Simulation summary

According to HSE06 with spin–orbit coupling, electrons in K2Se2O7 in No. 15 has a Seebeck coefficient at 300 K (doping 1e+18 per cm³) of -447 μV/K, a Seebeck coefficient at 300 K (doping 1e+19 per cm³) of -253 μV/K, a Seebeck coefficient at 300 K (doping 1e+20 per cm³) of -93 μV/K and a Seebeck coefficient at 300 K (doping 1e+21 per cm³) of -21 μV/K.
At the r²SCAN with spin–orbit coupling level, holes in Na2S4O6·2H2O in No. 5 shows a Seebeck coefficient at 300 K (doping 1e+18 per cm³) of 703 μV/K, a Seebeck coefficient at 300 K (doping 1e+19 per cm³) of 504 μV/K, a Seebeck coefficient at 300 K (doping 1e+20 per cm³) of 305 μV/K and a Seebeck coefficient at 300 K (doping 1e+21 per cm³) of 102 μV/K.
According to HSE06 with spin–orbit coupling, holes in AgSnSeF in No. 129 has a Seebeck coefficient at 300 K (doping 1e+18 per cm³) of 643 μV/K, a Seebeck coefficient at 300 K (doping 1e+19 per cm³) of 444 μV/K, a Seebeck coefficient at 300 K (doping 1e+20 per cm³) of 246 μV/K and a Seebeck coefficient at 300 K (doping 1e+21 per cm³) of 65 μV/K.
According to HSE06 with spin–orbit coupling, holes in Sr2HfSnO6 in No. 14 has a Seebeck coefficient at 300 K (doping 1e+18 per cm³) of 752 μV/K, a Seebeck coefficient at 300 K (doping 1e+19 per cm³) of 554 μV/K, a Seebeck coefficient at 300 K (doping 1e+20 per cm³) of 356 μV/K and a Seebeck coefficient at 300 K (doping 1e+21 per cm³) of 167 μV/K.
At the HSE06 with spin–orbit coupling level, holes in Zr3TiO8 in No. 121 shows a Seebeck coefficient at 300 K (doping 1e+18 per cm³) of 677 μV/K, a Seebeck coefficient at 300 K (doping 1e+19 per cm³) of 480 μV/K, a Seebeck coefficient at 300 K (doping 1e+20 per cm³) of 292 μV/K and a Seebeck coefficient at 300 K (doping 1e+21 per cm³) of 148 μV/K.
At the HSE06 with spin–orbit coupling level, holes in Mg2SnSiP4 in I-4 shows a Seebeck coefficient at 300 K (doping 1e+18 per cm³) of 572 μV/K, a Seebeck coefficient at 300 K (doping 1e+19 per cm³) of 379 μV/K, a Seebeck coefficient at 300 K (doping 1e+20 per cm³) of 207 μV/K and a Seebeck coefficient at 300 K (doping 1e+21 per cm³) of 83 μV/K.
According to HSE06 with spin–orbit coupling, electrons in scandium iodide in No. 148 has a Seebeck coefficient at 300 K (doping 1e+18 per cm³) of -727 μV/K, a Seebeck coefficient at 300 K (doping 1e+19 per cm³) of -528 μV/K, a Seebeck coefficient at 300 K (doping 1e+20 per cm³) of -331 μV/K and a Seebeck coefficient at 300 K (doping 1e+21 per cm³) of -141 μV/K.
At the r²SCAN with spin–orbit coupling level, holes in Ba2HfTiO6 in No. 99 shows a Seebeck coefficient at 300 K (doping 1e+18 per cm³) of 646 μV/K, a Seebeck coefficient at 300 K (doping 1e+19 per cm³) of 448 μV/K, a Seebeck coefficient at 300 K (doping 1e+20 per cm³) of 254 μV/K and a Seebeck coefficient at 300 K (doping 1e+21 per cm³) of 79 μV/K.
At the HSE06 with spin–orbit coupling level, electrons in Cu2ZnGeTe4 in I-4 shows a Seebeck coefficient at 300 K (doping 1e+18 per cm³) of -374 μV/K, a Seebeck coefficient at 300 K (doping 1e+19 per cm³) of -189 μV/K, a Seebeck coefficient at 300 K (doping 1e+20 per cm³) of -65 μV/K and a Seebeck coefficient at 300 K (doping 1e+21 per cm³) of -32 μV/K.
According to r²SCAN with spin–orbit coupling, holes in triclinic zinc molybdate (remark: The holes are so heavy that they may hop rather than move in bands, which the calculation assumes) has a Seebeck coefficient at 300 K (doping 1e+18 per cm³) of 727 μV/K, a Seebeck coefficient at 300 K (doping 1e+19 per cm³) of 528 μV/K, a Seebeck coefficient at 300 K (doping 1e+20 per cm³) of 330 μV/K and a Seebeck coefficient at 300 K (doping 1e+21 per cm³) of 130 μV/K.
According to HSE06 with spin–orbit coupling, holes in Cu3TaTe3Se in No. 160 has a Seebeck coefficient at 300 K (doping 1e+18 per cm³) of 380 μV/K, a Seebeck coefficient at 300 K (doping 1e+19 per cm³) of 191 μV/K, a Seebeck coefficient at 300 K (doping 1e+20 per cm³) of 61 μV/K and a Seebeck coefficient at 300 K (doping 1e+21 per cm³) of 39 μV/K.
According to HSE06 with spin–orbit coupling, electrons in ZnPtTeO6 in No. 163 has a Seebeck coefficient at 300 K (doping 1e+18 per cm³) of -373 μV/K, a Seebeck coefficient at 300 K (doping 1e+19 per cm³) of -186 μV/K and a Seebeck coefficient at 300 K (doping 1e+20 per cm³) of -55 μV/K.
At the HSE06 with spin–orbit coupling level, electrons in lithium magnesium nitride in No. 62 shows a Seebeck coefficient at 300 K (doping 1e+18 per cm³) of -454 μV/K, a Seebeck coefficient at 300 K (doping 1e+19 per cm³) of -266 μV/K, a Seebeck coefficient at 300 K (doping 1e+20 per cm³) of -112 μV/K and a Seebeck coefficient at 300 K (doping 1e+21 per cm³) of -29 μV/K.
According to r²SCAN with spin–orbit coupling, electrons in potassium tetrahydridozincate in No. 62 has a Seebeck coefficient at 300 K (doping 1e+18 per cm³) of -583 μV/K, a Seebeck coefficient at 300 K (doping 1e+19 per cm³) of -386 μV/K, a Seebeck coefficient at 300 K (doping 1e+20 per cm³) of -202 μV/K and a Seebeck coefficient at 300 K (doping 1e+21 per cm³) of -56 μV/K.
At the HSE06 with spin–orbit coupling level, electrons in Al2SbP in No. 122 shows a Seebeck coefficient at 300 K (doping 1e+18 per cm³) of -450 μV/K, a Seebeck coefficient at 300 K (doping 1e+19 per cm³) of -261 μV/K, a Seebeck coefficient at 300 K (doping 1e+20 per cm³) of -104 μV/K and a Seebeck coefficient at 300 K (doping 1e+21 per cm³) of -29 μV/K.
According to r²SCAN with spin–orbit coupling, holes in BiMg2InO6 in No. 146 has a Seebeck coefficient at 300 K (doping 1e+18 per cm³) of 786 μV/K, a Seebeck coefficient at 300 K (doping 1e+19 per cm³) of 588 μV/K, a Seebeck coefficient at 300 K (doping 1e+20 per cm³) of 390 μV/K and a Seebeck coefficient at 300 K (doping 1e+21 per cm³) of 195 μV/K.
At the r²SCAN with spin–orbit coupling level, holes in BaGe4O9 in P321 shows a Seebeck coefficient at 300 K (doping 1e+18 per cm³) of 780 μV/K, a Seebeck coefficient at 300 K (doping 1e+19 per cm³) of 582 μV/K, a Seebeck coefficient at 300 K (doping 1e+20 per cm³) of 383 μV/K and a Seebeck coefficient at 300 K (doping 1e+21 per cm³) of 183 μV/K.
At the r²SCAN with spin–orbit coupling level, electrons in K2AgNbS4 in No. 70 shows a Seebeck coefficient at 300 K (doping 1e+18 per cm³) of -689 μV/K, a Seebeck coefficient at 300 K (doping 1e+19 per cm³) of -491 μV/K, a Seebeck coefficient at 300 K (doping 1e+20 per cm³) of -296 μV/K and a Seebeck coefficient at 300 K (doping 1e+21 per cm³) of -112 μV/K.
According to r²SCAN with spin–orbit coupling, holes in SrCa(CO3)2 in No. 26 has a Seebeck coefficient at 300 K (doping 1e+18 per cm³) of 740 μV/K, a Seebeck coefficient at 300 K (doping 1e+19 per cm³) of 542 μV/K, a Seebeck coefficient at 300 K (doping 1e+20 per cm³) of 344 μV/K and a Seebeck coefficient at 300 K (doping 1e+21 per cm³) of 153 μV/K.
At the r²SCAN with spin–orbit coupling level, holes in 6H-perovskite Ba3CaSb2O9 (remark: The holes are so heavy that they may hop rather than move in bands, which the calculation assumes) shows a Seebeck coefficient at 300 K (doping 1e+18 per cm³) of 740 μV/K, a Seebeck coefficient at 300 K (doping 1e+19 per cm³) of 542 μV/K, a Seebeck coefficient at 300 K (doping 1e+20 per cm³) of 347 μV/K and a Seebeck coefficient at 300 K (doping 1e+21 per cm³) of 162 μV/K.
According to HSE06 with spin–orbit coupling, electrons in zinc metavanadate in No. 2 has a Seebeck coefficient at 300 K (doping 1e+18 per cm³) of -682 μV/K, a Seebeck coefficient at 300 K (doping 1e+19 per cm³) of -483 μV/K, a Seebeck coefficient at 300 K (doping 1e+20 per cm³) of -286 μV/K and a Seebeck coefficient at 300 K (doping 1e+21 per cm³) of -111 μV/K.
According to r²SCAN with spin–orbit coupling, holes in PbTi2O6 in No. 12 (remark: The undoped crystal's own electrons and holes change the coefficient by 10 μV/K or more up to 10¹⁸ per cm³ at 900 K, and the second set's often at heavier doping and lower temperature too. Those values hang on the gap, and on giving electrons and holes the same relaxation time. r2SCAN usually makes a gap too narrow. HSE06 gives these bands a gap of 2.24 eV) has a Seebeck coefficient at 300 K (doping 1e+18 per cm³) of 714 μV/K, a Seebeck coefficient at 300 K (doping 1e+19 per cm³) of 515 μV/K, a Seebeck coefficient at 300 K (doping 1e+20 per cm³) of 318 μV/K and a Seebeck coefficient at 300 K (doping 1e+21 per cm³) of 131 μV/K.
According to HSE06 with spin–orbit coupling, electrons in La2MgO4 in No. 139 has a Seebeck coefficient at 300 K (doping 1e+18 per cm³) of -405 μV/K, a Seebeck coefficient at 300 K (doping 1e+19 per cm³) of -214 μV/K and a Seebeck coefficient at 300 K (doping 1e+20 per cm³) of -69 μV/K.
At the r²SCAN with spin–orbit coupling level, holes in half-Heusler NbRhSn (remark: The undoped crystal's own electrons and holes change the coefficient by 10 μV/K or more up to 10¹⁹ per cm³ at 900 K, and the second set's often at heavier doping and lower temperature too. Those values hang on the gap, and on giving electrons and holes the same relaxation time. HSE06 gives these bands a gap of 1.28 eV) shows a Seebeck coefficient at 300 K (doping 1e+18 per cm³) of 550 μV/K, a Seebeck coefficient at 300 K (doping 1e+19 per cm³) of 355 μV/K, a Seebeck coefficient at 300 K (doping 1e+20 per cm³) of 188 μV/K and a Seebeck coefficient at 300 K (doping 1e+21 per cm³) of 107 μV/K.
At the HSE06 with spin–orbit coupling level, electrons in C6H8O4Zn in No. 2 shows a Seebeck coefficient at 300 K (doping 1e+18 per cm³) of -670 μV/K, a Seebeck coefficient at 300 K (doping 1e+19 per cm³) of -472 μV/K, a Seebeck coefficient at 300 K (doping 1e+20 per cm³) of -280 μV/K and a Seebeck coefficient at 300 K (doping 1e+21 per cm³) of -116 μV/K.
At the r²SCAN with spin–orbit coupling level, holes in Sr2Te3O8 in No. 15 (remark: The holes are so heavy that they may hop rather than move in bands, which the calculation assumes) shows a Seebeck coefficient at 300 K (doping 1e+18 per cm³) of 770 μV/K, a Seebeck coefficient at 300 K (doping 1e+19 per cm³) of 572 μV/K, a Seebeck coefficient at 300 K (doping 1e+20 per cm³) of 372 μV/K and a Seebeck coefficient at 300 K (doping 1e+21 per cm³) of 165 μV/K.
According to HSE06 with spin–orbit coupling, electrons in CaCdSn in No. 189 has a Seebeck coefficient at 300 K (doping 1e+18 per cm³) of -78 μV/K, a Seebeck coefficient at 300 K (doping 1e+19 per cm³) of -78 μV/K, a Seebeck coefficient at 300 K (doping 1e+20 per cm³) of -76 μV/K and a Seebeck coefficient at 300 K (doping 1e+21 per cm³) of -31 μV/K.
According to HSE06 with spin–orbit coupling, electrons in alpha-magnesium sesquicarbide has a Seebeck coefficient at 300 K (doping 1e+18 per cm³) of -483 μV/K, a Seebeck coefficient at 300 K (doping 1e+19 per cm³) of -287 μV/K, a Seebeck coefficient at 300 K (doping 1e+20 per cm³) of -116 μV/K and a Seebeck coefficient at 300 K (doping 1e+21 per cm³) of -28 μV/K.
According to r²SCAN with spin–orbit coupling, holes in K2CuP in No. 63 (remark: The undoped crystal's own electrons and holes change the coefficient by 10 μV/K or more up to 10¹⁸ per cm³ at 900 K, and the second set's often at heavier doping and lower temperature too. Those values hang on the gap, and on giving electrons and holes the same relaxation time. r2SCAN usually makes a gap too narrow. HSE06 gives these bands a gap of 1.88 eV) has a Seebeck coefficient at 300 K (doping 1e+18 per cm³) of 651 μV/K, a Seebeck coefficient at 300 K (doping 1e+19 per cm³) of 454 μV/K, a Seebeck coefficient at 300 K (doping 1e+20 per cm³) of 268 μV/K and a Seebeck coefficient at 300 K (doping 1e+21 per cm³) of 121 μV/K.
According to HSE06 with spin–orbit coupling, electrons in RbCdZrF7 in No. 63 has a Seebeck coefficient at 300 K (doping 1e+18 per cm³) of -429 μV/K, a Seebeck coefficient at 300 K (doping 1e+19 per cm³) of -236 μV/K and a Seebeck coefficient at 300 K (doping 1e+20 per cm³) of -80 μV/K.
According to HSE06 with spin–orbit coupling, electrons in CuCd2GaSe4 in No. 121 has a Seebeck coefficient at 300 K (doping 1e+18 per cm³) of -220 μV/K and a Seebeck coefficient at 300 K (doping 1e+19 per cm³) of -75 μV/K.
At the r²SCAN with spin–orbit coupling level, holes in AgAlP2Se6 in C2 shows a Seebeck coefficient at 300 K (doping 1e+18 per cm³) of 457 μV/K, a Seebeck coefficient at 300 K (doping 1e+19 per cm³) of 264 μV/K, a Seebeck coefficient at 300 K (doping 1e+20 per cm³) of 115 μV/K and a Seebeck coefficient at 300 K (doping 1e+21 per cm³) of 80 μV/K.